Simulation summary

With DFT (r2SCAN), we obtain for D03 AlCu3 a volume of 12.1 Å³ per atom.
Calculations on B5N3AsP (space group Amm2) with DFT (LDA) yield a density of states within about 0.4 eV of the Fermi level of 0.138 states/eV per atom.
Calculations on Au2CaBaSb2 (space group P-3m1) with DFT-PBEsol yield a bulk modulus of 55 GPa.
Calculations on ScK2Cl5 (space group P4/mmm) with PET-OMat-S (machine-learned potential) yield an elastic constant C11 of 22.51 GPa, an elastic constant C12 of 2.91 GPa, an elastic constant C13 of 3.59 GPa, an elastic constant C33 of 54.96 GPa and an elastic constant C44 of -3.32 GPa.